RuNi3Si8 [P4/mmm]; GFN1-xTB (tight binding); mean atomic volume 15 A^3/atom
boron nitride [P63/mmc], +0.5% biaxial strain in the (0001) plane; rVV10 (remark: doubtful); cell length c 6.696 angstrom [experiment: unstrained BN (hexagonal, graphite-like (B12), P63/mmc): a = 2.51, c = 6.69 Å]
La3Ni4Si4 [Immm]; DFT-PBEsol; maximum distance from Ni to its first-shell neighbors 2.363 angstrom
Li7VAs4 [C2/c], +3.6% shear strain between [100] and [010]; DFT-PBEsol; energy difference ΔE with respect to the unstrained lattice 1.924 meV per atom; shear stress σ_s 0.966 GPa
CuPbAl2S5 [P3m1]; DFT (LDA); DOS near E_F (about ±0.2 eV) 0.471 states/eV per atom
LiInBr2I2 [P2/m]; GW (G₀W₀@PBE); calculated E_g 2.7 eV
Mg2Pb [Fm-3m], -3% uniaxial strain along [001]; PW91; lowest q = 0 optical phonon frequency ν_opt (minus sign if imaginary) 168.8 1/cm
calomel (mercury monochloride), +1% biaxial strain in the (100) plane; HSE06@PBE; calculated E_g (direct) 3.690 eV